Compound & Space group & Functional & Electron density-of-states effective mass [m_0] & Effective density of states at the conduction band edge at room temperature [per cm³] & Energy offset of the second conduction band from the first [eV] & Hole mass [m_0] & m*$_{DOS}$,h [m_0] & N$_{v}$ at room temperature [per cm³] \\
\hline
monoclinic AgNa$_{5}$Cl$_{6}$ & C2/m, #12 & r2SCAN & 0.44 & 7.3e+18 & 2.35 & 4.8 & 6.2 & 3.9e+20 \\